Simulation summary

Task: estimate the r²SCAN result for Pb₂CdS₃ (Immm).
Answer: cell parameter a 4.055 Å, unit-cell parameter b 5.896 Å, lattice constant c 12.31 Å, crystal density 7.029 g/cm³, average nearest-neighbor distance 2.803 Å and shortest Cd nearest-neighbour distance 2.726 Å

Q: What does PBEsol give for beryllium monoxide (P4₂/mnm) (remark: without LO-TO splitting)?
A: The top zone-centre optical mode is 967 cm^-1.
Experiment gives BeO (bromellite, P63mc) a highest zone-centre phonon of 1097 cm⁻¹ (Raman).

Task: estimate the PBEsol result for In3P2As (Pmn21).
Answer: B_0 63 GPa

Task: estimate the PET-OMat-S (machine-learned potential) result for CuIrGeS₄ (Imma).
Answer: cell volume per atom 17.9 Å³/atom